{"compound": "La5P4S", "space_group": "Immm, No. 71", "method": "r²SCAN+rVV10", "elastic constant (C44) [GPa]": 34.6, "elastic constant (C55) [GPa]": 77.2, "elastic constant (C66) [GPa]": 35.1}
{"compound": "cobalt platinum sulfide (Co2PtS4)", "space_group": "Fd-3m, No. 227", "method": "DFT-r2SCAN", "elastic constant (C11) [GPa]": 172, "elastic constant (C12) [GPa]": 129, "elastic constant (C44) [GPa]": 46.5}
{"compound": "MnMgSiO5", "space_group": "P-1, No. 2", "method": "r²SCAN+U", "elastic constant (C11) [GPa]": 286, "elastic constant (C12) [GPa]": 99.5, "elastic constant (C13) [GPa]": 57.9, "elastic constant (C22) [GPa]": 292, "elastic constant (C23) [GPa]": 96.7, "elastic constant (C33) [GPa]": 283}
{"compound": "Cu2C5NH4SCl", "space_group": "Pc", "method": "DFT-r2SCAN", "elastic constant (C46) [GPa]": -4.8}